{"formula": "AlFeBi2O6", "sg": "#146", "xc": "r2SCAN+U and HSE06", "single-crystal elastic constant C15 [GPa]": -6.2}